Calculated properties

Compound & System & Theory & Remark & Initial-state Zn 1s core-level shift (CLS) from the mean Zn binding energy in the defect-free film [eV] & Zn 1s binding energy shift in the initial-state approximation, relative to the same atom without the defect [eV] \\
\hline
amorphous InZnO_x (In/Zn = 1/5) & Zn atom (bonded to 4 O; 3.40 Å from the defect) at an O vacancy holding one H (charge +1; as H on metal; the missing O was bonded to 4 Zn; nearest metals Zn at 1.9 Å, Zn at 2.0 Å, Zn at 2.2 Å, Zn at 2.3 Å and Zn at 2.7 Å) & DFT (r2SCAN) & not checked against measurements; a learned potential made the glass; without the cell's charged background, about 0.2 eV higher per unit of positive charge; with the core hole its sign may differ & -0.06 & 0.04 \\
amorphous In-Zn oxide (In:Zn = 2:1) & Zn atom (bonded to 4 O; 3.93 Å from the defect) at an O vacancy with one H 2.5 Å away (charge -1; as H on metal; the missing O was bonded to 4 In; the metals nearest to the vacant site are In at 1.6 Å, In at 1.9 Å, In at 2.4 Å, In at 2.6 Å and Zn at 3.6 Å) & DFT (r2SCAN) & not checked against measurements; a learned potential made the glass; it may ionize in a larger cell; metals trap two of the electrons, and in HSE06 such forms are almost never as stable as charge +1; without the cell's charged background, about 0.2 eV higher per unit of positive charge; with the core hole its sign may differ & -0.41 & 0.06 \\
amorphous InZnO_x (In/Zn = 1/2) & Zn atom (bonded to 4 O; 3.15 Å from the defect) at an O vacancy with one H 2.5 Å away (charge -1; as H on metal; the missing O was bonded to 1 In and 3 Zn; the metals nearest to the vacant site are In at 1.6 Å, Zn at 1.8 Å, Zn at 1.8 Å, Zn at 2.1 Å and In at 3.4 Å) & DFT (r2SCAN) & not checked against measurements; a learned potential made the glass; it may ionize in a larger cell; metals trap two of the electrons, and in HSE06 such forms are almost never as stable as charge +1; without the cell's charged background, about 0.2 eV higher per unit of positive charge; with the core hole its sign may differ & -0.36 & -0.08 \\
amorphous Ga-Zn oxide (Ga:Zn = 1:5) & Zn atom (bonded to 4 O; 3.46 Å from the defect) at interstitial H (charge -1; as H on metal; nearest metals Zn at 1.6 Å, Zn at 1.8 Å, Zn at 3.0 Å, Zn at 3.0 Å and Zn at 3.2 Å) & DFT (r2SCAN) & not checked against measurements; a learned potential made the glass; usually not the lowest form at this charge; without the cell's charged background, about 0.2 eV higher per unit of positive charge; with the core hole its sign may differ & -0.09 & 0.00 \\